{"formula": "bimolecular oxidative-addition reaction between RhCl(CO)2(g) and CH4(g) producing RhH(CH3)Cl(CO)2(g)", "xc": "ωB97X-D3(BJ)", "separation in the product of the carbon and hydrogen atoms whose bond was cleaved [Å]": 2.46, "Mayer bond order (MBO) of the cleaved C–H bond in the product": 0.04, "interatomic distance R(Rh-C) of the newly created bond in the product [Å]": 2.05, "product Mayer bond order for the newly created Rh–C bond": 0.90, "interatomic distance R(Rh-H) of the newly created bond in the product [Å]": 1.50, "product Mayer bond order for the newly created Rh–H bond": 0.93}
{"formula": "gaseous CHI", "case": "name: iodomethylene", "xc": "ωB97X-D3(BJ)", "remark": "a ground state's spin is unsure", "distance between the carbon and hydrogen atoms [Å]": 1.105, "distance between the carbon and iodine atoms [Å]": 2.032, "hydrogen–carbon–iodine angle [deg]": 105}